Computed values

N vacancy in the near-interface region of SiO2 on polar-face GaN, 0.7 Å into the GaN from interface 2, the N face, (000-1), of GaN against SiO2, at a site bonded to 3 Ga + 1 Si; HISS (remark: one site in one model; shallow levels aren't counted; the defect moves or rebonds away from this site; includes a wider rearrangement of the stack); charge state with minimum formation energy at the GaN VBM 3 e; equilibrium charge state with EF at the conduction band edge of GaN 1 e